Simulation summary

Task: estimate the DFT-r2SCAN result for Fe$_{8}$Co [R-3].
Answer: net spin moment 2.56 μB per atom

Q: What does r²SCAN+rVV10 give for Sm$_{6}$Ge$_{3}$Se$_{14}$ [P3] (remark: 4f moments left out)?
A: The net spin moment is 0.00 μB per atom.

Q: What does r²SCAN+rVV10 give for Hf$_{2}$PSe$_{2}$ [R-3m]?
A: The net spin moment is 0.00 μB per atom.

Task: estimate the r²SCAN+U result for NaV2O5 [Pmmn].
Answer: net spin moment 0.00 μB per atom

Q: What does r²SCAN+rVV10 give for Ho$_{2}$SnI$_{2}$ [R-3m] (remark: 4f moments left out)?
A: The net spin moment is 0.00 μB per atom.

Task: estimate the DFT-r2SCAN result for cubic RbClO$_{4}$.
Answer: net spin moment 0.00 μB per atom

Q: What does r²SCAN+rVV10 give for half-Heusler YPdSb?
A: The net spin moment is 0.00 μB per atom.

Task: estimate the DFT-r2SCAN result for Ta$_{2}$W [I4/mmm].
Answer: net spin moment 0.00 μB per atom

Q: What does r²SCAN+rVV10 give for Hg2CdTe2S [I-4m2]?
A: The net spin moment is 0.00 μB per atom.

Task: estimate the DFT-r2SCAN result for La$_{6}$UO$_{12}$ [R-3].
Answer: net spin moment 0.00 μB per atom

Q: What does DFT-r2SCAN give for AgZn$_{2}$F$_{5}$ [Cmcm]?
A: The net spin moment is 0.00 μB per atom.

Task: estimate the DFT-HSE06 result for SrBi$_{4}$Ti$_{4}$O$_{15}$ [Cmcm].
Answer: net spin moment 0.00 μB per atom